Computed values

crystal, space group, method, magnetisation with spins free to turn [T], net moment per magnetic atom with spins free to turn [μB]
ordered Sr₀.₅Ca₀.₅MnOS, #156, r²SCAN, 0.00, 0.00
MnInGaS₄, #156, r²SCAN, 0.00, 0.00
LiMnInS₃, #160, r²SCAN, 0.00, 0.00
MnNbI4, P-3m1, r²SCAN+U+rVV10, 0.29, 2.49
CdFe₂S₄, #113, r²SCAN, 0.00, 0.00